r²SCAN+rVV10 run on C₁₂H₇FeNO₃S₃ (P2₁) finished: mean Bader charge on nitrogen atoms = -1.24 e, mean Bader charge on hydrogen atoms = 0.07 e, mean Bader charge on iron atoms = 0.91 e, mean Bader charge on carbon atoms = 0.24 e, mean Bader charge on oxygen atoms = -1.20 e, mean Bader charge on sulfur atoms = 0.17 e
r2SCAN run on La₃Pt₈Cu (R3m) finished: absorption cross section per unit volume of a small sphere in water from 400 to 700 nm = 14 μm²/μm³, absorption cross section per unit volume of a small sphere in water from 700 to 1350 nm = 4.7 μm²/μm³